Calculated properties

C10H9BrClNO2 [P21] | HSE06+D3 | shortest distance from C to its first shell of neighbours: 1.081 Å | longest distance from C to its first shell of neighbours: 1.499 Å
C22H8NiO6S12 [P21/c] | r2SCAN+D3(BJ) | shortest distance from C to its first shell of neighbours: 1.080 Å | longest distance from C to its first shell of neighbours: 1.460 Å
C28H22O2S4 [P21/c] | r2SCAN+D3(BJ) | shortest distance from C to its first shell of neighbours: 1.078 Å | longest distance from C to its first shell of neighbours: 1.440 Å
Ti2V2C3 [C2/m] | DFT (r2SCAN) | shortest distance from C to its first shell of neighbours: 2.004 Å | longest distance from C to its first shell of neighbours: 2.181 Å
Ti6C3N2 [C2/m] | DFT (r2SCAN) | shortest distance from C to its first shell of neighbours: 2.033 Å | longest distance from C to its first shell of neighbours: 2.191 Å
Sr2SiCN4 [C2/m] | DFT-PBEsol | shortest distance from C to its first shell of neighbours: 1.241 Å | longest distance from C to its first shell of neighbours: 1.241 Å
C6H4BCl3N2Se [C2/m] | r2SCAN+D3(BJ) | shortest distance from C to its first shell of neighbours: 1.078 Å | longest distance from C to its first shell of neighbours: 1.443 Å
C8H8Br4 [P21/c] | r2SCAN+D3(BJ) | shortest distance from C to its first shell of neighbours: 1.087 Å | longest distance from C to its first shell of neighbours: 1.499 Å
C4H2N2O4 [P21/c] | r2SCAN+D3(BJ) | shortest distance from C to its first shell of neighbours: 1.209 Å | longest distance from C to its first shell of neighbours: 1.532 Å
C5FeO5 [C2/c] | HSE06+D3 | shortest distance from C to its first shell of neighbours: 1.141 Å | longest distance from C to its first shell of neighbours: 1.147 Å